Calculated properties

At the DFT-PBEsol level, the (10-10) face of rhombohedral InAgPd2Sc4 (R-3m) (4.1 Å film) shows a surface energy per unit area of 1.39 J m-2.